Computed values

| compound | space group | case | method | result |
|---|---|---|---|---|
| Co<sub>2</sub>NiPdTe<sub>6</sub> | R3, #146 | neutral Pd-on-Co antisite defect (next to 1 Pd and 6 Te), 30-site supercell | DFT-HSE06 | D(E) averaged from about 0.4 eV below to about 0.4 eV above E<sub>F</sub> 0.447 states/eV per atom |
| IrNi<sub>2</sub>Sc<sub>4</sub>Zn | R-3m, #166 | neutral Zn monovacancy, 32-site supercell | WC | D(E) averaged from about 0.4 eV below to about 0.4 eV above E<sub>F</sub> 0.675 states/eV per atom |
| C<sub>4</sub>Ta<sub>3</sub>Ti<sub>3</sub>V<sub>2</sub> | P3m1, #156 | Mo replacing Ta (site 2 of 3), site fraction 1/12 | optPBE-vdW | D(E) averaged from about 0.4 eV below to about 0.4 eV above E<sub>F</sub> 0.727 states/eV per atom; spin polarization near the Fermi level 14.02 %; total spin moment per cell 12.26 Bohr magnetons; maximum spin magnetic moment on a single atom 1.408 Bohr magnetons |
| AgAlLa<sub>4</sub> | P4/mmm, #123 | neutral Ag-on-La antisite defect (next to 4 Ag, 1 Al and 9 La), 24-site supercell | DFT-PBEsol | D(E) averaged from about 0.4 eV below to about 0.4 eV above E<sub>F</sub> 1.039 states/eV per atom |
| CaNiSi<sub>3</sub> | I4mm, #107 | - | DFT (LDA) | D(E) averaged from about 0.4 eV below to about 0.4 eV above E<sub>F</sub> 0.286 states/eV per atom |
| Zr2InN | P63/mmc | - | DFT-HSE06 | D(E) averaged from about 0.4 eV below to about 0.4 eV above E<sub>F</sub> 0.303 states/eV per atom |
| MgRh<sub>3</sub>Y<sub>2</sub> | P-3m1, #164 | Ir replacing Rh (next to 4 Mg and 4 Y), site fraction 1/18 | vdW-DF2 | D(E) averaged from about 0.4 eV below to about 0.4 eV above E<sub>F</sub> 0.363 states/eV per atom |
| NbMoRuC | P-6m2 | Ta substituting for Nb, 1 in 8 | DFT (LDA) | D(E) averaged from about 0.4 eV below to about 0.4 eV above E<sub>F</sub> 0.626 states/eV per atom |
| Ru<sub>5</sub>Ta<sub>4</sub>Zn | P4/mmm, #123 | - | r2SCAN+SOC | D(E) averaged from about 0.4 eV below to about 0.4 eV above E<sub>F</sub> 0.805 states/eV per atom |
| AgPdY<sub>2</sub> | Fm-3m, #225 | Au replacing Ag, site fraction 1/8 | DFT-HSE06 | D(E) averaged from about 0.4 eV below to about 0.4 eV above E<sub>F</sub> 0.560 states/eV per atom |
| CN<sub>4</sub>Ti<sub>8</sub> | P-4m2, #115 | Hf replacing Ti (site 4 of 4), site fraction 1/16 | r2SCAN+SOC | D(E) averaged from about 0.4 eV below to about 0.4 eV above E<sub>F</sub> 0.498 states/eV per atom |
| Sb<sub>3</sub>Y<sub>2</sub>Zr | I4/mmm, #139 | Pb replacing Sb (next to 2 Y and 4 Zr), site fraction 1/15 | BEEF-vdW | D(E) averaged from about 0.4 eV below to about 0.4 eV above E<sub>F</sub> 0.401 states/eV per atom |
| C<sub>2</sub>SiTa | P-4m2, #115 | Zr replacing Ta, site fraction 1/8 | DFT (LDA) | D(E) averaged from about 0.4 eV below to about 0.4 eV above E<sub>F</sub> 0.276 states/eV per atom |
| CoSi<sub>2</sub>Zr<sub>3</sub> | Pnma, #62 | - | GAM | D(E) averaged from about 0.4 eV below to about 0.4 eV above E<sub>F</sub> 0.743 states/eV per atom |
| B<sub>2</sub>SiTa<sub>5</sub> | Fmmm, #69 | In replacing Si, site fraction 1/4 | DFT-r2SCAN | D(E) averaged from about 0.4 eV below to about 0.4 eV above E<sub>F</sub> 0.344 states/eV per atom |
| Ag<sub>3</sub>CuPd<sub>12</sub> | P4/mmm, #123 | neutral Pd monovacancy (site 2 of 5), 32-site supercell | N12 | D(E) averaged from about 0.4 eV below to about 0.4 eV above E<sub>F</sub> 1.002 states/eV per atom |